Task: estimate the r²SCAN+rVV10 result for TaNb3As4 (C2) (remark: doubtful: it includes the strain energy of another functional's geometry).
Answer: energy of mixing from TaAs and NbAs in the I41md structure -0.830 meV/atom

Q: What does DFT-PBEsol give for CaAuH3 (R3m) (remark: without LO-TO splitting)?
A: The highest zone-center phonon frequency is 1718 cm⁻¹.

Task: estimate the DFT-PBEsol result for SnInZn₄Zr₆ (I4/mmm).
Answer: density of states within about 0.4 eV of the Fermi level 0.742 states/eV per atom, shear modulus (Hill average) 49.15 GPa, Young's modulus (Hill average) 128.3 GPa, highest zone-centre vibration of the computed cell 234.7 cm⁻¹, energy of mixing from Zr3Zn2In and Zr3Zn2Sn in the P4/mmm structure -8.594 meV/atom and Poisson's ratio (Hill average) 0.305

Task: estimate the DFT-HSE06 result for PtPdCl₆ (R3̄).
Answer: volume 21.9 Å³ per atom

Task: estimate the SevenNet-0 (machine-learned potential) result for GaLiAg₂F₆ (Fm3̄m).
Answer: bulk modulus 59 GPa

Task: estimate the rVV10 result for ordered In₀.₅Ga₀.₅S₀.₂₅Se₀.₇₅ (Pm) (ε_biax = -3% in the (001) plane) (remark: without LO-TO splitting).
Answer: highest zone-center phonon frequency 295 cm⁻¹

Task: estimate the DFT (LDA) result for Rb₂SICl₃Br₂ (Fmm2) (keeping the Cs₂SICl₃Br₂ lattice).
Answer: theoretical band gap 0.91 eV

Q: What does TASK give for ordered Sc₀.₅In₀.₂₅Al₀.₂₅N (P4mm)?
A: The hole mass (harmonic mean over directions) is 0.565 m_e.

Task: estimate the DFT (LDA) result for Al₄ZnAu (I4₁/amd).
Answer: formation energy -0.25 eV per atom

Q: What does MS1 give for strontium scandate (Fd3̄m)?
A: The formation energy is -3.48 eV per atom.

Task: estimate the DFT-PBEsol result for InCd₂AgS₄ (I4̄2m).
Answer: bulk modulus 62 GPa

Q: What does PET-MAD-S 1.6+D3(BJ) (machine-learned potential) give for AsSCl (P3m1)?
A: The bulk modulus is 26 GPa.

Q: What does PET-OMAD-S (machine-learned potential) give for beta-cristobalite silicon(IV) oxide (I4̄2d)?
A: The elastic Debye temperature is 481.2 K.
In experiments on SiO2 (α, P3121), the Debye temperature is 572 K (calorimetric, from low-temperature specific heat).

Q: What does rev-vdW-DF2 give for elemental selenium (P3₁21)?
A: The density is 5.200 g/cm³.
When Se (P3121) is measured, the density is 4.81 g/cm³ (gray (metallic), hexagonal, 293 K).

Task: estimate the DFT-HSE06 result for Ga₃In₃PAs₅ (Pmm2).
Answer: theoretical band gap 0.74 eV

Q: What does optB86b-vdW give for PdPtLa₂P₂ (P6̄m2)?
A: The density of states within about 0.2 eV of the Fermi level is 0.318 states/eV per atom.

Q: What does DFT-PBEsol give for epsilon1-tricopper germanide (Pmmn) (uniaxial [001] strain of -1%)?
A: The lowest optical phonon at the zone centre (negative if imaginary) is 108.6 cm⁻¹.

Q: What does DFT (LDA) give for Rh₃CoO₈ (R3̄m) (remark: doubtful: it includes the strain energy of another functional's geometry)?
A: The formation energy is -1.09 eV per atom.

Q: What does MACE-MPA-0 (machine-learned potential) give for ScHfIrCu (F-43m) (remark: without LO-TO splitting)?
A: The highest zone-center phonon frequency is 214 cm⁻¹.

Task: estimate the DFT-r2SCAN result for AlGaNiCu (P4mm) (keeping the PdNiGaAl lattice).
Answer: resistivity times mean free path, ρλ (in the basal plane) 10.01 10⁻¹⁶ Ω m² and resistivity times mean free path, ρλ (along c) 13.60 10⁻¹⁶ Ω m²

Task: estimate the MS0 result for Cu₂InPd₃ (P3̄m1) (remark: doubtful: it includes the strain energy of another functional's geometry).
Answer: formation energy -0.07 eV per atom

Q: What does DFT-r2SCAN give for BaFe2Si2N (I4/mmm)?
A: The density is 5.540 g/cm³, the mean distance to the nearest neighbour is 2.130 Å, the lattice constant a is 3.930 Å, the lattice constant c is 12.39 Å and the mean distance from the Fe site to its 4 nearest neighbours is 2.387 Å.

Task: estimate the PET-OMAD-S (machine-learned potential) result for W₄V₃NbZr₄ (P2/m).
Answer: volume 17.5 Å³ per atom

Q: What does r²SCANh give for B4PAs2Sb (R3m) (-0.5% biaxial strain in the (11-20) plane)?
A: The volume is 14.0 Å³ per atom.

Q: What does BLYP give for Cd₄SnSe₂Te₃ (R3m) (remark: doubtful: it includes the strain energy of another functional's geometry)?
A: The formation energy is -0.25 eV per atom.

Q: What does DFT-r2SCAN give for ordered Cd₀.₄Hg₀.₄Zn₀.₂Se (R3m) (ε_biax = -1.2% in the (101̄0) plane)?
A: The volume is 27.6 Å³ per atom.

Task: estimate the DFT-PBEsol result for Al₂InP₂Sb (P3m1).
Answer: formation energy -0.24 eV per atom

Task: estimate the AM05 result for Mn2FeIn (F-43m) (remark: not the ground state).
Answer: volume 13.5 Å³ per atom

Q: What does PET-OMat-S (machine-learned potential) give for In₅CoLa (P4/mmm)?
A: The volume is 24.0 Å³ per atom.

Q: What does DFT-PBEsol give for AlZnLa (P4/nmm)?
A: The resistivity times mean free path, ρλ (along c) is 26.02 10⁻¹⁶ Ω m².

Q: What does DFT-HSE06 give for SrMgZn2F8 (Cmmm)?
A: The theoretical smallest direct gap is 7.353 eV.

Task: estimate the DFT-PBEsol result for caesium calcium iodide (Cmcm).
Answer: formation energy -1.81 eV per atom